DFT results

- Ge15C (P1), neutral Ge vacancy (site 2 of 15), 32-atom cell, Ge-rich: LDA (remark: doubtful: it includes the strain energy of another functional's geometry) formation enthalpy 2.93 eV
- Ag2CuAl2 (Imm2), neutral antisite Ag on the Al sublattice (Ag(Al)) (next to 2 Ag, 6 Al and 4 Cu), 35 atoms per supercell, pure elements as reference: HSE06 (remark: doubtful: it includes the strain energy of another functional's geometry) formation enthalpy 0.35 eV
- Y3Sc2In2N7 (Imm2), neutral Y-site vacancy (V(Y)) (site 3 of 3), 28 atoms per supercell, pure elements as reference: PBEsol (remark: doubtful) formation enthalpy 8.91 eV
- La2Ag3Zn4In (P-4m2), neutral antisite La on the Zn sublattice (La(Zn)) (site 1 of 3), 30 atoms per supercell, pure elements as reference: optPBE-vdW (remark: doubtful: it includes the strain energy of another functional's geometry) formation enthalpy 1.24 eV